Task: estimate the HSE06 on r2SCAN geometries result for an O atom (bonded to 1 In, 1 Ga and 3 Zn at 2.01 to 2.31 Å) in amorphous In-Ga-Zn-O (In:Ga:Zn = 1:3:2) (quenched structure 3, no defects) (remark: such values missed their lab check; a learned potential made the glass).
Answer: C_Q (e²qQ/h) of ¹⁷O 1.75 MHz

Task: estimate the r2SCAN with semicore states result for an O atom (bonded to 2 In and 1 Ga at 1.88 to 2.19 Å) in amorphous In-Ga-Zn-O (In:Ga:Zn = 3:1:1) (quenched structure 3, no defects) (remark: such values missed their lab check; a learned potential made the glass; the sign means little, as η is near 1).
Answer: C_Q (e²qQ/h) of ¹⁷O -3.15 MHz

Task: estimate the HSE06 on r2SCAN geometries result for an O atom (bonded to 2 In, 1 Ga and 1 Zn; 3.01 Å from the defect) at an O vacancy (charge 0; the missing O was bonded to 2 In and 1 Ga; nearest metals In at 1.7 Å, In at 2.1 Å, Ga at 2.4 Å, Ga at 3.1 Å and Ga at 3.4 Å) in amorphous InGaZnO4 (cooled at 270 K/ps) (remark: such values missed their lab check; a learned potential made the glass; the structure isn't a minimum in HSE06).
Answer: C_Q (e²qQ/h) of ¹⁷O -1.57 MHz

Q: What does HSE06 on r2SCAN geometries give for an O atom (bonded to 2 Ga and 1 Zn at 1.85 to 1.95 Å) in amorphous In-Ga-Zn-O (In:Ga:Zn = 1:2:1) (quenched structure 3, no defects) (remark: such values missed their lab check; a learned potential made the glass)?
A: The C_Q (e²qQ/h) of ¹⁷O is 5.24 MHz.